Calculated properties

gaseous BH2(OH), name: hydroxyborane; binary-encounter-Bethe (BEB) theory on G0W0 levels//ωB97X-D3(BJ) (remark: not checked against measurements); electron energy at the ionization cross section maximum 82 eV
gaseous SiMe2(NHSiMe3), name: dimethyl(trimethylsilylamido)silicon; binary-encounter-Bethe (BEB) theory on G0W0 levels//ωB97X-D3(BJ) (remark: not checked against measurements); electron energy at the ionization cross section maximum 68 eV
gaseous SiH2(OH), name: dihydrido(hydroxo)silicon; binary-encounter-Bethe (BEB) theory on G0W0 levels//ωB97X-D3(BJ) (remark: not checked against measurements); electron energy at the ionization cross section maximum 71 eV
gaseous GeH, name: germylidyne radical; binary-encounter-Bethe (BEB) theory on G0W0 levels//ωB97X-D3(BJ) (remark: not checked against measurements); electron energy at the ionization cross section maximum 46 eV
gaseous NCl3, name: nitrogen trichloride; binary-encounter-Bethe (BEB) theory on G0W0 levels//ωB97X-D3(BJ) (remark: not checked against measurements); electron energy at the ionization cross section maximum 72 eV
gaseous SnH3Br, name: bromotrihydridotin; binary-encounter-Bethe (BEB) theory on G0W0 levels//ωB97X-D3(BJ) (remark: not checked against measurements); electron energy at the ionization cross section maximum 57 eV
gaseous Mg(EtCp)F, name: (ethylcyclopentadienyl)fluoromagnesium; binary-encounter-Bethe (BEB) theory on Hartree-Fock orbitals with an ωB97M-V threshold (remark: not checked against measurements); electron energy at the ionization cross section maximum 78 eV
gaseous SiH3Ph, name: phenylsilane; binary-encounter-Bethe (BEB) theory on G0W0 levels//ωB97X-D3(BJ) (remark: not checked against measurements); electron energy at the ionization cross section maximum 68 eV
gaseous InHEt, name: ethylhydridoindium; binary-encounter-Bethe (BEB) theory on G0W0 levels//ωB97X-D3(BJ) (remark: not checked against measurements); electron energy at the ionization cross section maximum 69 eV
gaseous SiI(NMe2)2, name: bis(dimethylamido)iodosilicon; binary-encounter-Bethe (BEB) theory on G0W0 levels//ωB97X-D3(BJ) (remark: not checked against measurements); electron energy at the ionization cross section maximum 66 eV
gaseous SeMe(OSiMe3), name: methyl(trimethylsiloxo)selenium; binary-encounter-Bethe (BEB) theory on G0W0 levels//ωB97X-D3(BJ) (remark: not checked against measurements); electron energy at the ionization cross section maximum 70 eV
gaseous GaCl2(SMe), name: dichloro(methanethiolato)gallium; binary-encounter-Bethe (BEB) theory on G0W0 levels//ωB97X-D3(BJ) (remark: not checked against measurements); electron energy at the ionization cross section maximum 70 eV